Simulation summary

| Crystal | System | Theory | Remark | Result |
|---|---|---|---|---|
| clean platinum (111) surface | tricarbonyl(2,3-dimethylbutadiene)ruthenium adsorbed, slab cell with a surface area of 1.07 nm² | transition-state theory on r²SCAN+rVV10 | its electronic state is in doubt; the adsorbed molecule has a nearly broken bond | molecular desorption activation energy from the local Arrhenius slope at 250 °C 3.07 eV; base-10 logarithm of the Arrhenius A factor for non-dissociative desorption in s⁻¹ at 250 °C 20.0; lg(k_des/s⁻¹), molecular desorption, T = 150 °C -16.6; lg(k_des/s⁻¹), molecular desorption, T = 250 °C -9.5; lg(k_des/s⁻¹), molecular desorption, T = 350 °C -4.8; lg(k_des/s⁻¹), molecular desorption, T = 450 °C -1.4 |
| a free-standing (011) film of 12 cation layers cut from polar orthorhombic (Pca21) HfO2 | polar axis c, with 1 × (F⁻ added on the positive face and O replaced by F on the negative face) per 37 Å² cell | r²SCAN+rVV10 | not checked against measurements | effective co-ordination number of cation layer 1, counting inwards from the face with positive bound polarisation charge 5.5; effective co-ordination number of cation layer 2, counting inwards from the face with positive bound polarisation charge 6.5; effective co-ordination number of cation layer 3, counting inwards from the face with positive bound polarisation charge 6.8; effective co-ordination number of cation layer 4, counting inwards from the face with positive bound polarisation charge 6.7; effective co-ordination number of cation layer 5, counting inwards from the face with positive bound polarisation charge 6.8; effective co-ordination number of cation layer 6, counting inwards from the face with positive bound polarisation charge 6.8 |
| dissociative ionization of gas-phase SiH₂Cl by electron impact to give SiH₂⁺ + Cl + 2e⁻ | - | CCSD(T)//ωB97X-D3(BJ) | not checked against measurements | thermochemical onset at 0 K 12.73 eV |
| H-covered GaN(0001) | reaction Ga(CH3)3(g) + H* → Ga(CH3)2* + CH4(g) (exchange with a surface group; the molecule's C atom bonds to the surface group's H atom, and the rest of the molecule stays on the surface) at a surface Ga atom, H on three top atoms in four, 1.05 nm² cell | r²SCAN+rVV10 | other bonds change too | d(C–H) at the TS (bond formed) 1.31 Å; d(Ga–C) at the TS (bond cleaved) 2.22 Å; d(Ga–H) at the TS (bond cleaved) 2.07 Å; lower bound on the magnitude of the imaginary frequency at the transition state 884 1/cm |
| gas-phase dissociative ionization e⁻ + B(tBu)Cl2 → BCl2 + tBu⁺ + 2 e⁻ | - | r²SCAN-D4//ωB97X-D3(BJ) | not checked against measurements | thermochemical onset at 0 K 10.44 eV |
| the Σ13 (510)[001] symmetric tilt grain boundary in fcc Rh | - | PBEsol | the same calculation in r2SCAN missed its lab check | grain boundary energy per unit area 1.761 J/m² |
| polar orthorhombic (Pca21) ZrO₂ with Ba on 3.12% of the cation sites and compensating vacancies on 1.56% of the O sites | Zr₃₁BaO₆₃ SQS (one configuration), (111) film strained biaxially by -1%, collective polarization reversal with role reversal of polar and spacer layers | PBEsol | not checked against measurements | switching barrier Eb 49.2 meV per formula unit; energy difference between the reversed and initial states at fixed dopant positions 33.4 meV per formula unit; ferroelectric polarization Ps along c, half of the total reversal 2P_s 50.6 μC/cm² |
| the reactant complex of the gas-phase protolysis AlH(CH3)2 + N2H4 → Al(NH2NH)(CH3)2 + H2 | singlet | ωB97X-D3(BJ) | - | Al–H separation for the bond that undergoes scission in the reaction 1.62 Å; Al-H MBO (bond broken on reaction) 0.91; H–N separation for the bond that undergoes scission in the reaction 1.02 Å; H-N MBO (bond broken on reaction) 0.97; Al–N distance (bond formed in the reaction) 2.08 Å; aluminum-nitrogen bond order from Mayer analysis for the bond that the reaction forms 0.49 |
| the Al-terminated θ-CuAl2(110) / about 10 Å of melt-quenched TiN / Al-terminated θ-CuAl2(110) junction | mean of 3 small samples, listed from the bottom up, close-packed rows parallel | r²SCAN + Landauer transport | this method missed its lab check on sharp joins of pure metals; a learned potential made the glass; may not be converged | resistance-area product 5.43 fΩ m² |
| O adlayer on the Si-terminated C54 TiSi₂(111) surface | lateral cell area: 1.36 nm² | RPBE//rev-vdW-DF2 | not checked against measurements; the surface itself rearranges; at best metastable in rev-vdW-DF2; may be far too high, as forms that rebuild the surface were set aside | average formation energy per adsorbate at a coverage of 18.4 nm⁻², relative to gas-phase O₂ -3.07 eV |
| AlCl₂* on Al-terminated RuAl(100) | - | rev-vdW-DF2 | - | net atoms-in-molecules (AIM) charge of the adsorbate 0.23 e; work function change upon adsorption at one adsorbate per 1.07 nm² 0.55 eV; wavenumber of the stiffest harmonic adsorbate mode 476 1/cm |
| gaseous Lu(OH)⁺ | doublet, cation of: hydroxolutetium | ωB97X-D3(BJ) | - | Lu–O interatomic distance 1.869 Å |
| gas-phase dissociation HfCl(OMe) → Hf(OMe) + Cl | - | B2GP-PLYP-D3(BJ)//ωB97X-D3(BJ) | not checked against measurements; the spin-orbit correction may lower a closed shell slightly too much | BDE at 0 K 5.29 eV |
| TiCl₄ adsorbed on TiN(100) exposing both N and Ti atoms | - | rev-vdW-DF2 | - | ΔZPE of adsorption 0.03 eV; net atoms-in-molecules (AIM) charge of the adsorbate -0.90 e; work function change upon adsorption at one adsorbate per 1.07 nm² 1.20 eV; wavenumber of the stiffest harmonic adsorbate mode 354 1/cm |
| dehydrated amorphous SiO₂ surface exposing strained silicon atoms and bearing 1.4 free OH groups per square nanometer | S atom (bonded to 3 O and C) of intact adsorbed MeSO3H, adsorption density 0.69 nm⁻² | r²SCAN ΔSCF on r²SCAN+rVV10 geometries | its lab check passed, but had no case like this; one small patch, and a learned potential made the glass; the surface is metastable, as it has a lower form; at best metastable, as a reacted form is lower | S 2p3/2 core ionization energy (relative to the vacuum level of the surface with no adsorbate, calibrated using one experimental peak) 175.77 eV |
| gas-phase reaction SnCl₃(NC₄H₈)⁻ → SnCl₂(NC₄H₈)⁻ + Cl | ligand: pyrrolidino | ωB97M-V//ωB97X-D3(BJ) | not checked against measurements | ΔE of dissociation at 0 K 2.16 eV |